formula  space group  functional  calculated energy gap [eV]
tetragonal Cu$_{2}$RbAs  I4$_{1}$/amd, No. 141  DFT-HSE06  1.84
cubic Mo$_{2}$WTa  Fm$\bar{3}$m, No. 225  DFT-PBE  0.00